{"compound": "WTiMo2S8", "space_group": "P3m1", "system": "neutral Va_S defect (site 2 of 8), supercell of 36 atoms", "method": "GFN1-xTB (tight binding)", "remark": "doubtful: it relaxed to a cell whose proportions differ from the given one's by over 8%", "density of states within about 0.4 eV of the Fermi level [states/eV per atom]": 0.327}
{"compound": "orthorhombic copper germanium selenide", "system": "Bi_Se defect (next to 3 Cu and 1 Ge), 1 out of 15", "method": "vdW-DF2", "density of states within about 0.4 eV of the Fermi level [states/eV per atom]": 0.272}
{"compound": "ZrTiPt2Si2 (010)", "space_group": "Pmc21", "system": "slab thickness = 22.3 Å", "method": "rev-vdW-DF2", "density of states within about 0.2 eV of the Fermi level [states/eV per atom]": 0.467}
{"compound": "Sc5BiSe4", "space_group": "Immm", "system": "(100) surface, 7.8 Å film", "method": "r2SCAN+SOC", "density of states within about 0.2 eV of the Fermi level [states/eV per atom]": 0.563}
{"compound": "KRb2TiCl6", "space_group": "R-3", "method": "DFT (r2SCAN)", "net moment [μB per atom]": 0.10}
{"compound": "Ca2MnI6", "system": "neutral Va_I defect in a sheet, supercell of 36 atoms", "method": "DFT (r2SCAN)", "height between the outermost atoms [Å]": 3.680, "mean outward shift of the defect site's first shell of neighbours [Å]": 0.399, "largest shift of a host atom [Å]": 0.511}
{"compound": "Y6In5Ga", "space_group": "Cmmm", "method": "DFT (PBEsol)", "elastic Debye temperature [K]": 223.3}
{"compound": "MgCdO2 (010)", "space_group": "Pmmn", "system": "slab thickness = 9.0 Å", "method": "r2SCAN+D3(BJ)", "ionization potential [eV]": 5.15}
{"compound": "TiVAl2", "space_group": "P4/mmm", "method": "DFT (r2SCAN)", "energy of formation [eV per atom]": -0.36}
{"compound": "Ta3In", "system": "slab cut parallel to the (110) plane, ~7 Å thick, outermost In replaced by Pb", "method": "hybrid DFT (HSE06)", "density of states within about 0.2 eV of the Fermi level [states/eV per atom]": 0.656}
{"compound": "CaAu2In2", "space_group": "I4/mmm", "method": "DFT (PBEsol)", "lowest optical phonon at the zone centre (negative if imaginary) [cm⁻¹]": 43.31}
{"compound": "CaLa2ZrO6 (010)", "space_group": "P21/c", "system": "slab thickness = 6.0 Å", "method": "hybrid DFT (HSE06)", "mean distance to the nearest neighbour [Å]": 2.121, "distance between the film's outermost nuclei [Å]": 5.134, "shortest distance between two atoms [Å]": 1.954}